Computed values

| compound | system | functional | nuclear quadrupole coupling constant (NQCC) of gallium-69 [MHz] | site spin magnetisation (Voronoi-cell integration) [electrons] |
|---|---|---|---|---|
| hexagonal gallium nitride | fluorine–vacancy complex (F_i–v_Ga), charge -1, spin 1/2, about C1 symmetry, nucleus: Ga with 4 N at 1.91 to 1.96 Å, 1.91 Å from the atom with the most spin | r2SCAN on HSE06 geometries | 14.4 | -0.006 |